When a (010)-oriented film of lanthanum yttrium oxide (thickness t ≈ 8 Å (ordered-cell indices), Sc substitution at the outermost La sites) is calculated with PBEsol, the nearest-neighbor distance averaged over all atoms is 2.094 Å, the height difference Δz between the highest and lowest atoms is 5.899 Å and the distance from a substituent to the closest unsubstituted atom of the slab is 1.968 Å.
We ran PBE on neutral antisite Te on the Mo sublattice in zirconium molybdenum telluride ZrMoTe8 (P422) (simulation box of 40 atoms) and found that its mean outward relaxation of the nearest neighbours around the defect is 0.226 Å and its max. displacement of host atoms is 0.270 Å.
When the (010) surface of FeNiSi2 (Pmn21) (15.9 Å film) is calculated with LDA (remark: doubtful), the near-Fermi-level density of states (DOS, window half-width ≈ 0.2 eV) is 0.623 states/eV per atom.
We ran PBEsol on the cesium palladium sulfide Cs2Pd3S4 (Fmmm) and found that its shear modulus (VRH average) is 9.79 GPa, its isotropic Young's modulus in the Voigt–Reuss–Hill (VRH) scheme is 25.75 GPa, its largest normal-mode wavenumber at the simulation cell's Brillouin-zone center is 359.2 cm⁻¹, its ν_H is 0.316, its longitudinal wave velocity of the polycrystalline aggregate is 2.675 km/s and its polycrystalline transverse sound velocity is 1.389 km/s.
When TiNbCN (P3m1) is calculated with PBEsol, the cell volume per atom is 10.5 Å³ per atom.
We ran PBE+D3(BJ) on Bi2Sb2SeTe5 (Pm) and found that its calculated E_g is 0.20 eV.
When a neutral S vacancy in a sheet of niobium disulphide (simulation box of 36 atoms) is calculated with r2SCAN, the height difference Δz between the highest and lowest atoms is 3.170 Å, the mean outward relaxation of the nearest neighbours around the defect is 0.267 Å and the max. displacement of host atoms is 0.674 Å.
When GaP (zinc-blende, F-43m) is measured, the surface energy is 1.9 J/m² ((110) face). When the hexagonal gallium(III) phosphide (10-10) surface (slab thickness = 10.1 Å) is calculated with PET-OMAD-S (machine-learned potential), the surface energy σ is 0.76 J/m^2.
We ran MACE-MPA-0 (machine-learned potential) on MgCdSe2O8 (C2/m) and found that its cell volume per atom is 14.0 Å³ per atom.
We ran PBE0@PBE on the Cd2PI (11-20) surface (P3m1) (slab thickness = 8.7 Å) and found that its ionisation energy is 6.09 eV.
When a freestanding sheet of InGaSSe (R3m) (3-layer) is calculated with PBE+D3(BJ), the calculated minimum direct band gap is 1.017 eV.
We ran r2SCAN on ZrTiGe2Si2 (C2) and found that its near-Fermi-level density of states (DOS, window half-width ≈ 0.2 eV) is 0.333 states/eV per atom.